{"compound": "Sr4Zn2N2AsP", "space_group": "Pm, no. 6", "method": "r²SCAN", "hole conductivity effective mass (directional harmonic mean) [m₀]": 0.281, "formation energy referenced to the P21/m phases of Sr2ZnNAs and Sr2ZnNP [meV/atom]": 1.711}
{"compound": "Co2NiPd", "space_group": "Pmm2, no. 25", "method": "EAM (force field)", "volume per atom [Å³ per atom]": 12.2}
{"compound": "Sr5Ag2In", "space_group": "Fmmm, no. 69", "system": "point defect V(In) (q = 0), 32 atoms per supercell, pure elements as reference", "method": "optB88-vdW", "remark": "doubtful: it includes the strain energy of another functional's geometry", "ΔE_f [eV]": 1.70}
{"compound": "hexagonal close-packed Ru", "method": "BLYP", "D(E) averaged from about 0.4 eV below to about 0.4 eV above E_F [states/eV per atom]": 0.808}
{"compound": "BaSrSi", "space_group": "Pnma", "system": "neutral Sr vacancy, 24-atom cell", "method": "r²SCAN", "average outward movement of the atoms coordinating the defect site [angstrom]": 0.138, "max. displacement of host atoms [angstrom]": 0.355}
{"compound": "TaRu5Al4", "space_group": "P4/mmm, no. 123", "system": "point defect Ir(Ru) (next to 4 Al, 6 Ru and 4 Ta), substitution level 1/20", "method": "HSEsol", "D(E) averaged from about 0.4 eV below to about 0.4 eV above E_F [states/eV per atom]": 0.346}
{"compound": "SiO2", "space_group": "C2/m", "system": "Mg substituting for Si (site 1 of 2), 1 in 12", "method": "TM", "remark": "doubtful: it includes the strain energy of another functional's geometry", "ΔE_sub [eV]": 6.61}
{"compound": "LaTiAlGe2", "space_group": "I-4m2", "method": "r2SCAN+SOC", "D(E) averaged from about 0.2 eV below to about 0.2 eV above E_F [states/eV per atom]": 0.656}
{"compound": "MnRh2Al3", "space_group": "P4/mmm, no. 123", "method": "r²SCAN", "D(E) averaged from about 0.2 eV below to about 0.2 eV above E_F [states/eV per atom]": 0.269, "spin polarization near the Fermi level [%]": 3.77, "maximum spin magnetic moment on a single atom [μB]": 3.011}
{"compound": "Fe2Pt9Ag", "space_group": "P4/mmm, no. 123", "system": "point defect V(Ag) (q = 0), 48-atom supercell", "method": "GGA-PBEsol", "D(E) averaged from about 0.4 eV below to about 0.4 eV above E_F [states/eV per atom]": 0.942, "spin polarization near the Fermi level [%]": -19.03, "maximum spin magnetic moment on a single atom [μB]": 3.289}
{"compound": "Sr2Ag3AlSn4", "space_group": "P-4m2, no. 115", "system": "point defect Al(Sn) (q = 0) (site 3 of 3), 30-atom supercell", "method": "GGA-PBEsol", "D(E) averaged from about 0.4 eV below to about 0.4 eV above E_F [states/eV per atom]": 0.302}
{"compound": "ScCuIn (11-20)", "space_group": "P63/mmc, no. 194", "system": "thickness t = 6.7 Å", "method": "GGA-PBEsol", "calculated electronic band gap [eV]": 0.00}
{"compound": "AgMnSe2", "space_group": "R3m", "system": "(11-20) surface, 3.7 Å film", "method": "GGA-PBEsol", "remark": "not the ground state", "magnetization M [μ_B/atom]": 0.98}
{"compound": "Be4FeSi", "space_group": "F-43m, no. 216", "method": "LDA", "modulus of rigidity (Hill average) [GPa]": 173.2, "Young's modulus E in the Hill approximation [GPa]": 400.7, "second-order elastic constant C11 [GPa]": 459.1, "second-order elastic constant C12 [GPa]": 62.07}
{"compound": "Y3Cu2Zn4 (001)", "space_group": "C2/m, no. 12", "system": "thickness t = 7.6 Å", "method": "r2SCAN+SOC", "D(E) averaged from about 0.2 eV below to about 0.2 eV above E_F [states/eV per atom]": 0.916}
{"compound": "CsTl2NbTe4 (001)", "space_group": "I-42m, no. 121", "system": "thickness t = 9.0 Å", "method": "r²SCAN", "surface energy γ [J m-2]": 0.11}
{"compound": "Y2Ni4ZnAs3", "space_group": "P-4m2, no. 115", "system": "point defect V(As) (q = 0) (4-fold site), 30 atoms per supercell, pure elements as reference", "method": "optB86b-vdW", "remark": "doubtful: it includes the strain energy of another functional's geometry", "ΔE_f [eV]": 3.00}
{"compound": "PtAu3In2 (100)", "space_group": "C2/m, no. 12", "system": "thickness t = 12.7 Å", "method": "LDA", "electron work function [eV]": 4.70}
{"compound": "Sr3Pd2Al9", "space_group": "Immm, no. 71", "system": "point defect Sn(Al) (4-fold site), 5.56% Sn doping", "method": "OFR2", "D(E) averaged from about 0.4 eV below to about 0.4 eV above E_F [states/eV per atom]": 0.393}
{"compound": "Hf3Co2Ga4", "space_group": "P3", "system": "neutral Ga vacancy (9-fold site), 27-atom cell, from the pure elements", "method": "r²SCAN", "ΔE_f [eV]": 1.70}
{"compound": "MnCoTe2", "space_group": "P-4m2, no. 115", "method": "LDA", "remark": "doubtful: it includes the strain energy of another functional's geometry", "formation enthalpy [eV atom⁻¹]": 0.05}
{"compound": "CoOsF6 (11-20)", "space_group": "R-3, no. 148", "system": "thickness t = 13.0 Å", "method": "HSE", "ionization energy [eV]": 7.84}
{"compound": "Ba6PtAs2", "space_group": "C2/m", "method": "LDA", "remark": "doubtful: it includes the strain energy of another functional's geometry", "formation enthalpy [eV atom⁻¹]": -0.72}
{"compound": "Sc6As3PS2", "space_group": "C2/m", "system": "neutral S-on-As antisite (site 1 of 2), 36-atom cell", "method": "GGA-PBEsol", "D(E) averaged from about 0.4 eV below to about 0.4 eV above E_F [states/eV per atom]": 0.322}
{"compound": "Cd2SeTe (110)", "space_group": "Pmc21, no. 26", "system": "thickness t = 11.5 Å", "method": "BLYP", "CBM depth below vacuum [eV]": 4.08}
{"compound": "NaLiSiH6", "space_group": "P312, no. 149", "system": "point defect V(Li) (q = 0), 72-atom supercell", "method": "PBEsol+D3(BJ)", "total spin magnetic moment of the cell [μB]": 1, "maximum spin magnetic moment on a single atom [μB]": 0.060}
{"compound": "LaPdZn11", "space_group": "P-1, no. 2", "method": "HISS", "D(E) averaged from about 0.4 eV below to about 0.4 eV above E_F [states/eV per atom]": 0.270}
{"compound": "Cu2GeS3", "space_group": "Imm2, no. 44", "method": "v2-sregTM", "D(E) averaged from about 0.4 eV below to about 0.4 eV above E_F [states/eV per atom]": 0.119}
{"compound": "MnFeB8", "space_group": "P2/m", "method": "r²SCAN", "ρ [g/cm3]": 4.579, "⟨d_NN⟩ [angstrom]": 1.760, "length of lattice vector a [angstrom]": 4.553, "length of lattice vector b [angstrom]": 2.973, "cell parameter along the c axis [angstrom]": 5.284, "conventional unit cell angle β [deg]": 90.07}
{"compound": "GeSe2", "space_group": "Fdd2", "method": "MACE-MPA-0 (machine-learned potential)", "modulus of rigidity (Hill average) [GPa]": 11.13, "Young's modulus E in the Hill approximation [GPa]": 27.73, "second-order elastic constant C11 [GPa]": 32.94, "second-order elastic constant C12 [GPa]": 2.70, "second-order elastic constant C13 [GPa]": 16.21, "second-order elastic constant C33 [GPa]": 31.77, "experimental value": "GeSe2 (amorphous): shear modulus = 11 GPa, Young's modulus = 27.5 GPa"}
{"compound": "Nb16ZrV", "space_group": "C2/m, no. 12", "method": "r²SCAN", "D(E) averaged from about 0.4 eV below to about 0.4 eV above E_F [states/eV per atom]": 1.417, "formation energy referenced to the I4/mmm phases of Nb8V and Nb8Zr [meV/atom]": 12.96}
{"compound": "β-MoB2", "space_group": "R-3m", "system": "Sn substituting for Mo, 1 in 8", "method": "r2SCAN+SOC", "D(E) averaged from about 0.4 eV below to about 0.4 eV above E_F [states/eV per atom]": 0.241}